Calculated properties

## trigonal CoPt (10-10) surface (P-3m1), 9.2 Å film
HSE06 results
computed band gap: 0.00 eV
expt.: bulk CoPt (P4/mmm): band gap 0 eV (metallic, no gap)

## monoclinic RuAg2O2F4 (C2/m)
r²SCAN+rVV10 results
computed band gap: 0.87 eV

## tetragonal TaWMoSi6 (110) surface (I4mm), 9.1 Å film
r2SCAN results
computed band gap: 0.00 eV

## YTe2 (P4/nmm)
HSE06 results
computed band gap: 0.00 eV

## MnCo2Pt5 (Fmm2)
r2SCAN results
computed band gap: 0.00 eV

## tetragonal LaRhAsF (101) surface (P4/nmm), 7.3 Å film
PBEsol+DMFT results
computed band gap: 0.00 eV

## orthorhombic NiTeO4 (Imma)
HSE06 results
remark: not the ground state
computed band gap: 2.84 eV

## BaNCOI (Pnma), (001) surface, 17.7 Å film
TM results
remark: doubtful: the result may have an error that comes from the set-up or the analysis
computed band gap: 3.81 eV